Simulation summary

lead cadmium tin telluride Pb3CdSn3Te7 (P1), neutral lead-on-tellurium antisite (Pb_Te) (site 4 of 7), 28 atoms per supercell | HSE | calculated occupied-unoccupied gap 0.000 eV
TiMnIrZn (F-43m) | HSE | calculated energy gap 0.00 eV
intermetallic Hf5VRu4 (P4/mmm), (101) surface plane, film 12.6 angstroms in thickness | r²SCAN (remark: not the ground state; doubtful) | electronic density of states near the Fermi level (within about 0.2 eV) 0.575 states/eV per atom
zirconium titanium molybdenum nitride ZrTi2MoN2 (P2/m), neutral interstitial hydrogen atom (H_i), 24 atoms per supercell | r²SCAN+SOC | electronic density of states near the Fermi level (within about 0.4 eV) 0.431 states/eV per atom
intermetallic Pd4Ag3 (Immm) | GGA-PBEsol | bulk modulus B 164 GPa
strontium nickel silver germanide SrNiAgGe (P4/nmm), (100) surface plane, film 5.9 angstroms in thickness | vdW-DF3-opt2 (remark: doubtful: it includes the strain energy of another functional's geometry) | γ_surf 0.88 J m⁻²
titanium aluminum nitride TiAl3N4 (I4/mmm), neutral aluminum vacancy (V_Al) (site 1 of 2), 40 atoms per supercell, pure elements as reference | r²SCAN | formation enthalpy 0.48 eV
potassium scandium indium bromide KScIn2Br6 (R3), neutral indium vacancy (V_In) (site 1 of 2), 30 atoms per supercell, pure elements as reference | MS0 (remark: doubtful: it includes the strain energy of another functional's geometry) | formation enthalpy 1.08 eV